First-principles data

When the (0001) extrinsic stacking fault in CdSe (cadmium selenide) (space group #186) is calculated with r2SCAN, the expansion normal to the fault is 0.003 Å and the step in an electron's potential energy across the fault (going towards the cation face) is -0.081 eV.

When an O atom (neighbours Ga at 1.95 Å (which has 5 O), In at 2.04 Å (6 O), In at 2.13 Å (6 O)) in amorphous InGaZnO4 (defect-free, quenched sample 8, 1 eV broadening, energy scale calibrated to ZnO's measured peak) is calculated with LAK with a full core hole on r2SCAN geometries (remark: such values missed their lab check; a learned potential made the glass), the onset of the O K-edge absorption (where the cross-section reaches 0.25 Mb) is 531.72 eV, the centroid of the O K-edge absorption (over 528 to 548 eV) is 538.66 eV, the peak energy of the O K-edge absorption (1st of 2 peaks) is 533.8 eV and the peak energy of the O K-edge absorption (2nd of 2 peaks) is 538.2 eV.

We ran r2SCAN-D4/SMD//B3LYP-D4 on In–P bond cleavage in In(OH)2(H2O)-PH2 (a cluster model of InP) by H2SO4 in aqueous solution (3 extra explicit H2O, [preassociated etchant] = 1 M, via initial coordination of the entering group to the metal) (remark: this method missed its lab check; includes the metal's uptake of water; the metal may hold too few waters) and found that its Gibbs energy of the product complex relative to the separated reactants (25 °C) is -69.8 kJ/mol.

When Mo(C2H4)Cl3* → MoCl3* + C2H4* on Mo(110) is calculated with r2SCAN+rVV10//rev-vdW-DF2 (remark: the same calculation in rev-vdW-DF2 missed its lab check; further bonds break past the saddle), the activation barrier from the adsorbed reactant is 0.58 eV.

When the gas-phase dissociative electron attachment e⁻ + LaF3 → LaF2⁻ + F is calculated with PBE0-D3(BJ)//ωB97X-D3(BJ) (remark: not checked against measurements), the thermochemical threshold energy at 0 K is 5.67 eV.

When the electron-induced loss of a singly charged fluorine cation from gas-phase SnOF leaving neutral SnO and 2 free electrons is calculated with PBE0-D3(BJ)//ωB97X-D3(BJ) (remark: not checked against measurements), the thermochemical threshold energy at 0 K is 20.51 eV.

We ran TASK on oxygen interstitial close to the amorphous SiO2/amorphous InGaZnO4 interface (1.7 Å into the amorphous InGaZnO4 from interface 2, bonded to 1 O at charge +2, bonded to 1 Ga + 1 In + 1 Zn at charge -2) (remark: one site in one model; not converged with the cell's size; the same calculation in HSE06 missed its lab check) and found that its transition level above valence band of amorphous InGaZnO4 (0/-2) is 1.03 eV.

When the titanium–vacancy complex (TiHf–VO) in baddeleyite-type hafnium oxide (charge +1, spin 1/2, on the O site with 3 Hf at a mean 2.08 Å, about C1 symmetry, nucleus: O with 2 Hf at 2.00 to 2.10 Å and 1 Ti at 2.11 Å, 2.11 Å from the atom with the most spin) is calculated with r2SCAN on HSE06 geometries (remark: in a test radical the isotropic part was over 25% off the all-electron value), the isotropic ¹⁷O hyperfine coupling a is 1.71 MHz and the axial ¹⁷O hyperfine coupling b (A∥ = a + 2b) is -2.61 MHz.

We ran r2SCAN+rVV10 on a surface O atom (bonded to H, and to C of the adsorbate; accepting an H bond from O, donating an H bond to O; 0.7 Å above the adsorbate-free surface's top heavy atom) beside reacted CF2 (turned into CHF2O (with OH from the slab, on Si)) on α-quartz SiO2(0001) with 9.7 geminal silanols per nm² (coverage 0.70 per nm²) (remark: other products may be lower) and found that its bond length O-H is 0.99 Å, its bond length O-C (to the adsorbate) is 1.36 Å, its hydrogen-bond length from H to its acceptor (donated to O) is 1.74 Å and its hydrogen-bond length from H to its acceptor (accepted from O) is 1.78 Å.

When the reaction SiClI3* → SiClI2* + I* on Si-terminated tetragonal MoSi2(112) is calculated with r2SCAN+rVV10//rev-vdW-DF2 (remark: the same calculation in rev-vdW-DF2 missed its lab check; an adsorbate has partly split; the saddle is mainly another motion than the bond's breaking; further bonds break past the saddle), the activation barrier from the adsorbed reactant is 0.17 eV.

When MoO2Cl2 adsorbed on a full inhibitor layer of benzoic acid (bound by PhCOOH + NH2* → C7H5O2* + NH3; 4.3 per nm²) on amorphous Si3N4 with surface densities of 4.3 NH2 and 4.3 NH per nm² (1.16 nm² periodic slab, gas held at 10 Pa) is calculated with transition-state theory on optB88-vdW//r2SCAN+rVV10 (remark: not checked against measurements; one patch of a glass that a learned potential made; the slab has a lower form; with estimated vibrations), the log10 of the equilibrium fractional coverage by the intact molecule, ignoring reactions (400 °C) is -9.6.

We ran LAK on r2SCAN geometries on an In atom (bonded to 6 O at 2.10 to 2.55 Å) in a-InGaZnO (In:Ga:Zn = 5:1:6) (no defects, quench #1) (remark: such values missed their lab check, which had only other elements; a learned potential made the glass) and found that its quadrupole coupling C_Q of ¹¹⁵In is -234 MHz.

We ran r2SCAN+rVV10 on the reaction SiH3* → SiH2* + H* (decomposition of an adsorbed fragment; the group's H moves to a surface Si atom that is two bonds from its site) at two neighbouring top atoms (Si-SiH3 and bare Si) on 4H-SiC (0001) surface with the remaining sites H-covered (cell cross-section 0.98 nm² parallel to the surface) and found that its Bader charge of the reacting H atom at the transition state is -0.48 e.

When TMSCl on clean Cu2O(111) (coverage 0.81 per nm², reacted: split into SiC3H9 (on Cu and O) and Cl (on Cu), 1 Si-Cl bond opened) is calculated with HSE06-D3//r2SCAN+rVV10 (remark: not checked against measurements; other products may be lower), the reactive adsorption energy from the gas (negative if exothermic) is -2.40 eV.

When the gas-phase dissociative ionization e⁻ + GeH2Me → GeH2⁺ (as loosely held pieces) + CH3 + 2 e⁻ is calculated with B2GP-PLYP-D3(BJ)//ωB97X-D3(BJ) (remark: not checked against measurements), the thermochemical threshold energy at 0 K is 10.90 eV.

When Al(C2H5)F* dissociation to Al(C2H5)* + F* on the CoAl(110) surface exposing both Al and Co is calculated with harmonic transition-state theory on r2SCAN+rVV10//rev-vdW-DF2 (remark: the same calculation in rev-vdW-DF2 missed its lab check on barriers; the slab's lower magnetic state isn't used), the log10 of the forward rate constant in s⁻¹ (200 °C) is 7.2, the log10 of the forward rate constant in s⁻¹ (300 °C) is 8.2, the log10 of the forward rate constant in s⁻¹ (400 °C) is 8.9 and the log10 of the backward rate constant in s⁻¹ (300 °C, per site at unit coverages) is 11.6.

We ran DD-RSH-CAM on silicon in an interstitial position (Si_i) in ceria (CeO2) (space group #225) (remark: r2SCAN misplaces the host's 4f levels; a lower state may be missing; this method missed its lab check) and found that its transition level above valence band (+4/+3) is 3.30 eV, its transition level below conduction band (+4/+3) is 1.84 eV, its transition level above valence band (+3/+2) is 3.88 eV and its transition level below conduction band (+3/+2) is 1.25 eV.

When the gas-phase dissociative electron attachment e⁻ + Mo(CO)4(CNMe) → Mo(CO)4 + CNMe⁻ (as loosely held pieces) (CNMe: methyl isocyanide) is calculated with ωB97M-V//ωB97X-D3(BJ) (remark: not checked against measurements), the thermochemical threshold energy at 0 K is 1.93 eV.

When electron-impact dissociative attachment of SO2Cl2 gas forming SO2Cl and Cl⁻ is calculated with ωB97M-V//ωB97X-D3(BJ) (remark: not checked against measurements), the thermochemical threshold energy at 0 K is -1.02 eV.

When the ligand transfer F* + NbCl5 → Cl* + NbFCl4, which hands Cl to a top Ga atom (originally bonded to 3 F and 2 O) on fluorinated beta-Ga2O3(010), 11.6 F/nm² (simulation cell with a 1.37 nm² cross-section parallel to the surface) is calculated with r2SCAN+rVV10 (remark: the surface is metastable, as it has a lower form), the zero-point correction to the activation barrier (from the adsorbed state) is 0.00 eV, the zero-point correction to the transition-state energy (relative to the separated reactants) is 0.03 eV and the zero-point correction to the adsorption energy before reaction is 0.03 eV.

When intact adsorbed MeOH on O-precovered Ru(0001) (0.25 ML, hcp sites, 2×2) (surface coverage 0.99 nm⁻²) is calculated with r2SCAN on r2SCAN+rVV10 geometries, the work function with the adsorbate is 4.42 eV.

We ran harmonic transition-state theory on RPBE//rev-vdW-DF2 on the reaction C2H2* → CHC* + H* on Rh(111) and found that its log10 of the forward rate constant in s⁻¹ (200 °C) is 3.3, its log10 of the forward rate constant in s⁻¹ (300 °C) is 5.1, its log10 of the forward rate constant in s⁻¹ (400 °C) is 6.4, its log10 of the backward rate constant in s⁻¹ (300 °C, per site at unit coverages) is 7.3 and its log10 of the reaction probability per collision from the gas (300 °C) is 0.0.

When an O atom (bonded to 3 Ir of the surface) of reacted RuO4 (split into O3Ru (on Ir) and O (on Ir)) on Ir(111) (clean surface) (surface coverage 0.98 nm⁻²) is calculated with RPBE ΔSCF on r2SCAN+rVV10 geometries (remark: not checked against measurements; other products may be lower), the core-level O 1s binding-energy shift (relative to O bonded to Ru in gaseous RuO4, after adding the adsorbate-free surface's work function) is -3.50 eV.

When a free pair of neutral nitrogen and aluminum atoms (spin treatment: unrestricted, state: lowest found) is calculated with scalar-relativistic r2SCAN, the net number of unpaired spins (0.35 Å apart) is 0.00, the net number of unpaired spins (0.4 Å apart) is 0.00, the net number of unpaired spins (0.45 Å apart) is 0.00, the net number of unpaired spins (0.5 Å apart) is 0.00, the net number of unpaired spins (0.6 Å apart) is 0.00 and the net number of unpaired spins (0.7 Å apart) is 0.00.

We ran HSE06 on r2SCAN+rVV10 geometries on a 5-layer stack of WSe2 in AbA BaB AcA CaC AcA stacking (stacking written from the bottom layer up, anion sites capitalized) (remark: not checked against measurements) and found that its conduction band minimum relative to the vacuum above (at 0.53 of the way from Γ to K) is -3.639 eV, its share of the conduction band minimum on layer 1 from the bottom is 14 %, its share of the conduction band minimum on layer 2 from the bottom is 30 %, its share of the conduction band minimum on layer 3 from the bottom is 28 %, its share of the conduction band minimum on layer 4 from the bottom is 21 % and its share of the conduction band minimum on layer 5 from the bottom is 7 %.

We ran a mean-field microkinetic model on r2SCAN+rVV10//rev-vdW-DF2 (worse than guessing on published processes) on thermal ALD of CoSi2 on Si-terminated CoSi2(111) from CoCp(CO)2, then SiHCl3, then H2 (doses: 10 Pa for 2 s then 100 Pa for 10 s then 100 Pa for 10 s, with 5 s purges) (remark: this model missed its lab check; growth from the precursor alone may be false; the model has no sink for the precursor's carbon, so any that stays limits growth; saturation is unsure, as dense layers rebuild the surface; self-limited growth, off the film's composition, with solid C favoured) and found that its net Co growth per cycle (300 °C) is 0.69 atoms/nm² and its net Si growth per cycle (300 °C) is 0.69 atoms/nm².

We ran r2SCAN+rVV10 on pseudomorphic Zn on Au(110) (1 monolayer) (remark: includes a change of the substrate itself; a form with a torn or sheared substrate is lower) and found that its work function is 4.25 eV, its shortest distance from the first layer to substrate Au is 2.60 Å, its Bader charge per atom of the first layer is 0.50 e and its magnitude of the top layer's Hirshfeld spin moment per atom is 0.00 μB.

We ran transition-state theory on optB88-vdW//r2SCAN+rVV10 on B2H6 adsorbed on Si(100)-(2×1), with one H on each dimer atom (1.18 nm² cell, gas at 10 Pa) (remark: not checked against measurements) and found that its log10 of the equilibrium fractional coverage by the intact molecule, ignoring reactions (250 °C) is -8.2.

We ran r2SCAN on the near-interfacial W-on-In defect (H added) in Al2O3 (amorphous) on In2O3(001) (bixbyite) (in the bixbyite In2O3 region, d = 6.6 Å from interface 1) (remark: one site in one model; the passivant doesn't stay bonded at the defect; an unsure charge correction; not checked against measurements) and found that its passivation reaction energy (negative if exothermic) exchanging atoms with H2 molecules (Fermi level at mid-gap of bixbyite In2O3) is -0.87 eV.

We ran rev-vdW-DF2//r2SCAN+rVV10 on the reaction Al(OCH3)* + F* + CH3OH(g) → Al(OCH3)2* + HF(g) at a top Al atom (originally bonded to 3 F and 3 O) on fluorinated α-Al2O3(0001), with 10.2 F per nm² (in a rebuilt form of the surface, 1.37 nm² cell) (remark: not checked against measurements; the starting site has a lower form; the surface has many rebuilt forms, and lower ones may exist) and found that its reaction energy of the ligand's uptake is -0.15 eV.

When gaseous Mo(dmae)⁺ (cation of: (2-dimethylaminoethoxo)molybdenum) is calculated with ωB97M-V//ωB97X-D3(BJ), the ground-state spin multiplicity is 5.

When cadmium on the yttrium site (CdY) in cubic yttrium oxide (space group #206) (Wyckoff 8a site with 6 O neighbours, mean distance 2.28 Å, chemical potentials set to the elemental phases) is calculated with r2SCAN with HSE06 band edges (remark: not checked against measurements), the formation energy with Fermi level in mid gap is 6.80 eV and the most stable charge with Fermi level in mid gap is -1 e.